Simulation summary

DFT-r2SCAN run on Fe4Ge3Si (R3, No. 146), (11-20) surface finished: surface energy = 1.24 J/m²
r²SCAN+rVV10 run on Si3O5NH (Cm, No. 8) finished: heat of formation = -2.46 eV atom⁻¹
r²SCAN+rVV10 run on InIrS3 (C2/m, No. 12), no spin finished: heat of formation = -0.55 eV atom⁻¹
DFT-r2SCAN run on SrVO3F (P-62m, No. 189) finished: heat of formation = -3.13 eV atom⁻¹
DFT-r2SCAN run on NaCu2F6 (C2/m, No. 12) finished: specific energy as a positive electrode material in sodium cells = 574 Wh/kg
DFT-r2SCAN run on Ta7Re3Au (I4mm, No. 107) finished: G-modulus = 98 GPa, Young's modulus = 259 GPa
DFT-r2SCAN run on antiperovskite Rb3AuO (Pm-3m) finished: theoretical band gap volume deformation potential = 1.46 eV, hydrostatic pressure coefficient of Eg = -79.2 meV per GPa, theoretical direct-gap volume deformation potential aV = 1.29 eV
r²SCAN+U run on NiFe2F8 (C2) finished: maximum on-site magnetic moment = 4.03 μB, magnetisation μ0M = 0.00 T, lowest energy among non-FM spin configurations, referenced to FM = -108 meV per magnetic atom